Computed values

Within DFT (PBEsol), Ta₂V₃MoC₆ in P3m1, No. 156 (on the lattice of Ta2Nb3MoC6) is found to have a density of states within about 0.4 eV of the Fermi level of 0.530 states/eV per atom.
Within DFT (PBE), Ni₈In₃Bi in P6̄m2, No. 187 is found to have a density of states within about 0.4 eV of the Fermi level of 0.750 states/eV per atom.